Simulation summary

At the r2SCAN+rVV10 with HSE06 band edges level, a N substitutional on Te in copper zinc aluminum telluride (CuZn2AlTe4) (space group I-42m) shows an ε(0/−1) − Ev of 0.05 eV and an Ec − ε(0/−1) of 2.20 eV.
At the r²SCAN level, the (001) surface of Co2Pt (space group C2/m) (ending in half a plane of Co over Pt) shows an out-of-plane displacement of outer cobalt atoms (positive away from the slab centre) of -0.37 Å.
At the r2SCAN+rVV10 with HSE06 band edges level, a Cu vacancy in stannite CdCu2SiTe4 (space group I-42m) (defect formation energy minimized over growth conditions) shows an E_form at the VBM (q = 0) of 0.48 eV and an E_form at the VBM (q = -1) of 0.52 eV.
At the r²SCAN level, a (100) slab of Ni3Pt intermetallic (space group P4/mmm) (outermost layer half a plane of Ni, subsurface NiPt) shows a surface energy of 2.14 J m⁻².